Calculated properties

1. amorphous InGaZnO<sub>4</sub> with one added Tl atom, for q = +3, averaged over cells with only the lowest-energy site of each counted: DFT-r2SCAN (remark: this method missed its lab check; a learned potential made the glass) nearest-neighbor distance of Tl 2.14 Å
2. amorphous Si<sub>3</sub>N<sub>4</sub> with one added Tl atom, for q = +2, averaged over cells with only the lowest-energy site of each counted: DFT-r2SCAN (remark: this method missed its lab check; a learned potential made the glass; charge or spin leaves the guest in some cells; the guest binds to a flaw of the glass in some cells) nearest-neighbor distance of Tl 2.34 Å